formula  case  theory  remark  result
the reaction CH3CCH* → CH2CCH* + H* on Mo/Si-terminated tetragonal MoSi2(110)  -  harmonic transition-state theory on r²SCAN+rVV10//rev-vdW-DF2  the same calculation in rev-vdW-DF2 missed its lab check on barriers  log10 of the forward rate constant in s⁻¹ (200 °C) 3.7; log10 of the forward rate constant in s⁻¹ (300 °C) 5.3; log10 of the forward rate constant in s⁻¹ (400 °C) 6.4; log10 of the backward rate constant in s⁻¹ (300 °C, per site at unit coverages) 9.4; log10 of the reaction probability per collision from the gas (300 °C) 0.0
the reaction Hf(N(CH3)2)Cp(NH)* + H* → HfCp(NH)* + HN(CH3)2* on Hf/N-terminated HfN(100)  -  harmonic transition-state theory on rev-vdW-DF2  this method missed its lab check on barriers; a lower minimum lies just before the saddle  log10 of the forward rate constant in s⁻¹ (200 °C, per site at unit coverages) -6.7; log10 of the forward rate constant in s⁻¹ (300 °C, per site at unit coverages) -3.2; log10 of the forward rate constant in s⁻¹ (400 °C, per site at unit coverages) -0.7
TiSi2(131) surface step SiH2I2(ad) → SiHI2(ad) + H(ad) (Strukturbericht C54, Si/Ti-terminated, cell edges a < b < c)  -  harmonic transition-state theory on RPBE//rev-vdW-DF2  an adsorbate has partly split; it probably has a faster way to split  log10 of the forward rate constant in s⁻¹ (200 °C) 10.0; log10 of the forward rate constant in s⁻¹ (300 °C) 10.6; log10 of the forward rate constant in s⁻¹ (400 °C) 11.0
chlorine loss from adsorbed Si2Cl6 (Si2Cl6* → SiCl2SiCl3* + Cl*) on the Ni/Si-terminated NiSi(010) slab with bulk axes b < a < c  -  harmonic transition-state theory on r²SCAN+rVV10//rev-vdW-DF2  the same calculation in rev-vdW-DF2 missed its lab check on barriers; DFT didn't follow the whole path  log10 of the forward rate constant in s⁻¹ (200 °C) 9.7; log10 of the forward rate constant in s⁻¹ (300 °C) 10.2; log10 of the forward rate constant in s⁻¹ (400 °C) 10.5; log10 of the backward rate constant in s⁻¹ (300 °C, per site at unit coverages) -4.6; log10 of the reaction probability per collision from the gas (300 °C) -1.7
the reaction RhCl(PF3)2* + BH2* → Rh(PF3)2* + BH2Cl* on Rh(211)  -  harmonic transition-state theory on rev-vdW-DF2  this method missed its lab check on barriers; a bond is so stretched that an adsorbate may be little more than its pieces; the barrier may be far too high, as the path may not begin at the reactant's lowest pose; the path may not begin at the reactant's pose; no saddle, as the path falls straight to the products  log10 of the forward rate constant in s⁻¹ (200 °C, per site at unit coverages) 3.0; log10 of the forward rate constant in s⁻¹ (300 °C, per site at unit coverages) 4.6; log10 of the forward rate constant in s⁻¹ (400 °C, per site at unit coverages) 5.7
reaction MoO2(acac)2* → MoO2(acac)* + acac* on Mo(110) precovered with 1.1 acac per nm²  1.75 nm² cell, acac: acetylacetonate  harmonic transition-state theory on optB88-vdW//rev-vdW-DF2  the same calculation in rev-vdW-DF2 missed its lab check on clean surfaces' barriers; the program warned about an electronic state; the barrier may be far too high, as the path may not begin at the reactant's lowest pose; the search may have missed a lower arrangement of the layer; may be too fast, as any rise to the separated fragments isn't counted  log10 of the forward rate constant in s⁻¹ (200 °C) 7.5; log10 of the forward rate constant in s⁻¹ (300 °C) 8.5; log10 of the forward rate constant in s⁻¹ (400 °C) 9.2
the reaction AlClI3* → AlI3* + Cl* on Al-terminated NiAl(100)  -  harmonic transition-state theory on optB88-vdW//rev-vdW-DF2  the same calculation in rev-vdW-DF2 missed its lab check on barriers; an adsorbate has partly split  log10 of the forward rate constant in s⁻¹ (200 °C) 10.5; log10 of the forward rate constant in s⁻¹ (300 °C) 10.8; log10 of the forward rate constant in s⁻¹ (400 °C) 11.1
reaction CoCl2* + Si* → CoCl* + SiCl* on Co/Si-terminated CoSi(100) precovered with 13.7 Si per nm²  1.17 nm² of surface per periodic cell  harmonic transition-state theory on r²SCAN+rVV10//rev-vdW-DF2  the same calculation in rev-vdW-DF2 missed its lab check on clean surfaces' barriers; it may split as it lands; the surface itself rearranges; the barrier may be too high, as the path starts above the reactants' lowest state; a lower path, on which other bonds change too, may exist; the path may rise further; the barrier may be too low, as DFT didn't follow the whole path; only an estimate, as no saddle converged; the slab's lower magnetic state isn't used  log10 of the forward rate constant in s⁻¹ (200 °C, per site at unit coverages) -2.0; log10 of the forward rate constant in s⁻¹ (300 °C, per site at unit coverages) 0.7; log10 of the forward rate constant in s⁻¹ (400 °C, per site at unit coverages) 2.6
ALD surface step RuF5* + Al* → RuF4* + AlF* on Ru(0001) with 13.8 nm⁻² of preadsorbed Al  1.02 nm² of surface per periodic cell  harmonic transition-state theory on optB88-vdW//rev-vdW-DF2  the same calculation in rev-vdW-DF2 missed its lab check on clean surfaces' barriers; an adsorbed state may be short-lived; it may split as it lands; the surface itself rearranges; the barrier may be too high, as the path starts above the reactants' lowest state; may be too fast, as any rise to the separated fragments isn't counted; further bonds break past the saddle  log10 of the forward rate constant in s⁻¹ (200 °C, per site at unit coverages) 1.6; log10 of the forward rate constant in s⁻¹ (300 °C, per site at unit coverages) 3.7; log10 of the forward rate constant in s⁻¹ (400 °C, per site at unit coverages) 5.1
the reaction Co(CH2CHCH2)(CO)3* → Co(CH2CHCH)(CO)3* + H* on Si-terminated CoSi2(111) precovered with 16.1 Si per nm²  1.49 nm² cell  harmonic transition-state theory on rev-vdW-DF2  this method missed its lab check on clean surfaces' barriers; the barrier may be too low, as DFT didn't follow the whole path; may be too fast, as any rise to the separated fragments isn't counted  log10 of the forward rate constant in s⁻¹ (200 °C) 7.6; log10 of the forward rate constant in s⁻¹ (300 °C) 8.6; log10 of the forward rate constant in s⁻¹ (400 °C) 9.2; log10 of the reaction probability per collision from the gas (300 °C) -1.7
dissociation of adsorbed CH3CH(CH3)OH into adsorbed CH3CH(CH2)OH and H on Ir(111) at an EtCp precoverage of 1.9 nm⁻²  1.61 nm² of surface per periodic cell  harmonic transition-state theory on optB88-vdW//rev-vdW-DF2  the same calculation in rev-vdW-DF2 missed its lab check on clean surfaces' barriers; may be too fast, as any rise to the separated fragments isn't counted  log10 of the forward rate constant in s⁻¹ (200 °C) 3.2; log10 of the forward rate constant in s⁻¹ (300 °C) 4.7; log10 of the forward rate constant in s⁻¹ (400 °C) 5.8
fluorine transfer from adsorbed SiH2F2 to the Si-terminated HfSi(210) surface (b < c < a setting) to form adsorbed SiH2F  -  harmonic transition-state theory on rev-vdW-DF2  this method missed its lab check on barriers; no saddle, as the path falls straight to the products  log10 of the forward rate constant in s⁻¹ (200 °C) 10.4; log10 of the forward rate constant in s⁻¹ (300 °C) 10.8; log10 of the forward rate constant in s⁻¹ (400 °C) 11.1; log10 of the backward rate constant in s⁻¹ (300 °C, per site at unit coverages) 9.7; log10 of the reaction probability per collision from the gas (300 °C) 0.0
the reaction cyclo[C(CH2)CCHCHCH]* → cyclo[C(CH2)CCCHCH]* + H* on Al-terminated D023-ZrAl3(110)  -  harmonic transition-state theory on RPBE//rev-vdW-DF2  -  log10 of the forward rate constant in s⁻¹ (200 °C) 0.4; log10 of the forward rate constant in s⁻¹ (300 °C) 2.6; log10 of the forward rate constant in s⁻¹ (400 °C) 4.1; log10 of the backward rate constant in s⁻¹ (300 °C, per site at unit coverages) 0.7
the reaction Nb(CH3)3Cl2* → Nb(CH2)(CH3)2Cl2* + H* on Si-terminated NbSi2(10-12) precovered with 5.2 I per nm²  1.53 nm² cell  harmonic transition-state theory on RPBE//rev-vdW-DF2  may be too fast, as any rise to the separated fragments isn't counted; the reactant is unbound in this method, so this means little  log10 of the forward rate constant in s⁻¹ (200 °C) -7.8; log10 of the forward rate constant in s⁻¹ (300 °C) -4.5; log10 of the forward rate constant in s⁻¹ (400 °C) -2.2
CH3CHCHC(CH3)O* dissociating to CH3CCHC(CH3)O* + H* on Al/Cu-terminated η2-CuAl(001) (b < c < a)  -  harmonic transition-state theory on rev-vdW-DF2  this method missed its lab check on barriers  log10 of the forward rate constant in s⁻¹ (200 °C) -0.6; log10 of the forward rate constant in s⁻¹ (300 °C) 1.9; log10 of the forward rate constant in s⁻¹ (400 °C) 3.7; log10 of the backward rate constant in s⁻¹ (300 °C, per site at unit coverages) 8.5; log10 of the reaction probability per collision from the gas (300 °C) 0.0
reaction NiCp(NO)* + H* → Ni(NO)* + CpH* on Ni(111)  -  harmonic transition-state theory on r²SCAN+rVV10//rev-vdW-DF2  the same calculation in rev-vdW-DF2 missed its lab check on barriers; the path's real top is probably higher; only an estimate, as no saddle converged  log10 of the forward rate constant in s⁻¹ (200 °C, per site at unit coverages) -1.7; log10 of the forward rate constant in s⁻¹ (300 °C, per site at unit coverages) 0.7; log10 of the forward rate constant in s⁻¹ (400 °C, per site at unit coverages) 2.5
the reaction Sc(Me-amd)Cp2* → Sc(cyclo[CCHCHCHCH])(Me-amd)(Cp)* + H* on Al/Sc-terminated Al3Sc(111) precovered with 6.9 CH3 per nm²  2.03 nm² cell, Me-amd: N,N'-dimethylacetamidinate  harmonic transition-state theory on r²SCAN+rVV10//rev-vdW-DF2  the same calculation in rev-vdW-DF2 missed its lab check on clean surfaces' barriers; may be too fast, as any rise to the separated fragments isn't counted  log10 of the forward rate constant in s⁻¹ (200 °C) -6.8; log10 of the forward rate constant in s⁻¹ (300 °C) -3.4; log10 of the forward rate constant in s⁻¹ (400 °C) -0.9; log10 of the reaction probability per collision from the gas (300 °C, if the layer doesn't block it) -16.5
reaction SiCl4* → SiCl3* + Cl* on Ni-terminated δ-Ni2Si(100) (axes b < a < c) precovered with 5.7 Cl per nm²  1.05 nm² of surface per periodic cell  harmonic transition-state theory on RPBE//rev-vdW-DF2  DFT didn't follow the whole path; may be too fast, as any rise to the separated fragments isn't counted; the reactant is unbound in this method, so this means little  log10 of the forward rate constant in s⁻¹ (200 °C) -1.5; log10 of the forward rate constant in s⁻¹ (300 °C) 0.9; log10 of the forward rate constant in s⁻¹ (400 °C) 2.5
HI* → H* + I* on Si-terminated tetragonal WSi2(112) with 6.4 I/nm² precoverage  1.24 nm² of surface per periodic cell  harmonic transition-state theory on RPBE//rev-vdW-DF2  the surface itself rearranges  log10 of the forward rate constant in s⁻¹ (200 °C) -0.4; log10 of the forward rate constant in s⁻¹ (300 °C) 1.8; log10 of the forward rate constant in s⁻¹ (400 °C) 3.4; log10 of the backward rate constant in s⁻¹ (300 °C, per site at unit coverages) 1.3; log10 of the reaction probability per collision from the gas (300 °C, if the layer doesn't block it) -13.6
the reaction CH3CHCH2* → CH2CHCH2* + H* on Al/Rh-terminated RhAl(110) precovered with 5.9 Al(CH3) per nm²  1.01 nm² cell  harmonic transition-state theory on optB88-vdW//rev-vdW-DF2  the same calculation in rev-vdW-DF2 missed its lab check on clean surfaces' barriers; the layer rearranges into a higher form than its reference, and a lower one may exist  log10 of the forward rate constant in s⁻¹ (200 °C) -16.1; log10 of the forward rate constant in s⁻¹ (300 °C) -11.4; log10 of the forward rate constant in s⁻¹ (400 °C) -8.2; log10 of the reaction probability per collision from the gas (300 °C, if the layer doesn't block it) -24.5
scission of surface-bound CHC into surface-bound CH and a carbon adatom on the Si/Ti termination of Ti5Si3(0001)  -  harmonic transition-state theory on r²SCAN+rVV10//rev-vdW-DF2  the same calculation in rev-vdW-DF2 missed its lab check on barriers; run without spin, with rev-vdW-DF2's change with spin added; the program warned about an electronic state  log10 of the forward rate constant in s⁻¹ (200 °C) -7.8; log10 of the forward rate constant in s⁻¹ (300 °C) -4.1; log10 of the forward rate constant in s⁻¹ (400 °C) -1.4
reaction Al(C2H5)3* → Al(C2H5)2* + C2H5* on Al-terminated RuAl(100) precovered with 1.9 PF3 per nm²  1.07 nm² of surface per periodic cell  harmonic transition-state theory on rev-vdW-DF2  this method missed its lab check on clean surfaces' barriers; an adsorbed state may be short-lived; no saddle, and the path may rise further; may be too fast, as any rise to the separated fragments isn't counted  log10 of the forward rate constant in s⁻¹ (200 °C) 6.4; log10 of the forward rate constant in s⁻¹ (300 °C) 7.5; log10 of the forward rate constant in s⁻¹ (400 °C) 8.2
the reaction AlHF* → AlF* + H* on Pt(111)  -  harmonic transition-state theory on r²SCAN+rVV10//rev-vdW-DF2  the same calculation in rev-vdW-DF2 missed its lab check on barriers; the saddle is mainly another motion than the bond's breaking  log10 of the forward rate constant in s⁻¹ (200 °C) 11.9; log10 of the forward rate constant in s⁻¹ (300 °C) 12.0; log10 of the forward rate constant in s⁻¹ (400 °C) 12.1; log10 of the backward rate constant in s⁻¹ (300 °C, per site at unit coverages) -1.8
decomposition of Si3H8* to SiH3SiH2SiH2* + H* over silicon-terminated NiSi2(111) with preadsorbed chlorine (8.7 atoms/nm²)  1.15 nm² of surface per periodic cell  harmonic transition-state theory on rev-vdW-DF2  this method missed its lab check on clean surfaces' barriers; the surface itself rearranges; the layer rearranges into a higher form than its reference, and a lower one may exist  log10 of the forward rate constant in s⁻¹ (200 °C) -4.4; log10 of the forward rate constant in s⁻¹ (300 °C) -1.6; log10 of the forward rate constant in s⁻¹ (400 °C) 0.4; log10 of the backward rate constant in s⁻¹ (300 °C, per site at unit coverages) 6.8; log10 of the reaction probability per collision from the gas (300 °C, if the layer doesn't block it) -14.9
reaction C2* → 2 C* on Al/Cu-terminated θ-CuAl2(101)  -  harmonic transition-state theory on r²SCAN+rVV10//rev-vdW-DF2  the same calculation in rev-vdW-DF2 missed its lab check on barriers; the surface itself rearranges  log10 of the forward rate constant in s⁻¹ (200 °C) -5.1; log10 of the forward rate constant in s⁻¹ (300 °C) -1.9; log10 of the forward rate constant in s⁻¹ (400 °C) 0.2; log10 of the backward rate constant in s⁻¹ (300 °C, per site at unit coverages) 1.0